Calculated properties

hydroxylated wurtzite ZnO(0001) facet with bridging OH groups at a density of 5.6 per square nanometre, reaction O-H* + InCl3 → O-InCl2* + HCl (first ligand exchange), 1.08 nm² surface cell
functional: r2SCAN+rVV10
remark: the polar slab has an unscreened field
outward dipole moment change Δμ per cell after the reaction step, relative to the surface before it, excluding any gas-phase product: -0.98 e Å

hydrogen-terminated germanium (110) with one Ge-H bond per top-layer atom, etch step (*Ge)(*GeH)Ge(OH)2 + H2O(g) → (*GeH)Ge(OH)3 + *GeH (H2O breaking the Ge-Ge back bond; once the site has reacted with 1 H2O), 1.36 nm² supercell
functional: r2SCAN+rVV10
outward dipole moment of the cell with the products adsorbed, relative to the unreacted surface: 0.00 e Å

bare InAs(110), etch step Cl2(g) → Cl (on 1 As) + Cl (on 1 In) (Cl2 breaking its Cl-Cl bond), 1.57 nm² cell
functional: r2SCAN+rVV10
outward dipole moment of the cell with the products adsorbed, relative to the unreacted surface: -0.42 e Å

clean (110) GaP, reaction Zn(C2H5)2(g) → ZnC2H5* + C2H5* (dissociative adsorption; ZnC2H5 goes to the P atom and C2H5 to the Ga atom) at two bonded surface atoms (bare Ga and bare P), 1.25 nm² surface cell
functional: r2SCAN+rVV10
Δμ_z (outward), adsorbed-product state minus pre-step surface: 0.28 e Å

α-Al2O3(0001) hydroxylated to 5.1 terminal OH and 5.1 bridging OH per nm², etch step *Al + *OH + HI(g) → *Al-I + H2O(g) (HI turning OH into H2O), 1.37 nm² supercell
functional: r2SCAN+rVV10
remark: the saddle covers only a later part of the step; the saddle may be that of another motion
outward dipole moment of the cell at the TS relative to the unreacted surface: -0.10 e Å

Si0.5Ge0.5(100)-(2×1), with one H on each dimer atom, etch step (*Ge)(*Si)SiH2 → the surface without it + SiH2(g) (SiH2 leaving; once the site has reacted with 1 H2), at the Si that starts bonded to H at 1.49, H at 1.49, Si at 2.35 and Ge at 2.39 Å, whose 2.39 Å bond breaks, whose 2.35 Å bond breaks, 1.22 nm² cell
functional: r2SCAN+rVV10
remark: one random arrangement of the alloy
change in outward dipole moment per cell after the reaction step and removal of any gaseous product, relative to the surface before the step: -0.05 e Å

fluorinated monoclinic ZrO2(001), with 7.5 bridging F per nm², etch step *ZrF2 + *O + HF(g) + H2O(g) → *ZrF2-F + *O-H + H2O(g) (HF splitting its H-F bond over ZrF2 and O, with H2O as the proton's relay), 1.07 nm² supercell
functional: r2SCAN+rVV10
change in outward dipole moment per cell after the reaction step and removal of any gaseous product, relative to the surface before the step: -0.04 e Å

hydrogen-covered AlN(0001), neutral P atom on N's site, 3/4 of top-layer atoms capped by H, 1.00 nm² supercell
functional: r2SCAN+rVV10
change in the cell's outward dipole (with P in the fourth atomic layer, from the slab with P in the sixth atomic layer): -0.04 e Å